Task: estimate the PET-OMAD-S (machine-learned potential) result for SrCaRuGa [Pm].
Answer: volume per atom 30.2 Å³/atom